vdW-DF2 gives S4Se2TiV2 in P-3m1 a theoretical E_gap of 0.00 eV.

r²SCAN predicts that NbVW intermetallic in P-3m1 (+5.4% shear strain between [0001] and [1-100]) has a mean nearest-neighbour distance of 2.680 Å, a shortest Nb–neighbor distance in the first coordination shell of 2.667 Å and a longest Nb–neighbour distance in the first coordination sphere of 3.228 Å.

r²SCAN gives BeHg4SSe4 in R3m a V/N of 26.3 Å3/atom.

rVV10 predicts that 1T-vanadium diselenide has a total magnetic moment per atom of 0.26 μB/atom.

HSE gives BeCd3S2Se2 in R3m (-0.5% biaxial strain in the (10-10) plane) a theoretical E_gap of 1.84 eV.

GGA-PBEsol gives AsHf2PRh2 in P-4m2 (remark: doubtful) a static dielectric constant κ of 22.0.

SCAN+rVV10 predicts that SrAgBi in I41md (at 4 GPa) has a D(E) averaged from about 0.2 eV below to about 0.2 eV above E_F of 0.307 states/eV per atom.

HSE06+D3(BJ) gives Hf2ZrS4Se2 in P3m1 a theoretical E_gap of 1.17 eV.

TPSSh predicts that Cu2HgSiSeS2Te in Cm (-0.5% uniaxial strain along [100]) has a theoretical direct band gap of 1.032 eV.

GGA-PBEsol predicts that CaSnO3 (calcium tin oxide) in Pnma has a static dielectric constant κ of 18.6. In experiments on it, the static permittivity is 14 (ceramic).

r²SCAN predicts that BiLaNa2SSe3 in Pm has a V/N of 27.0 Å3/atom.

HSEsol gives lithium silver sulfide (LiAgS) in F-43m a theoretical E_gap of 1.49 eV.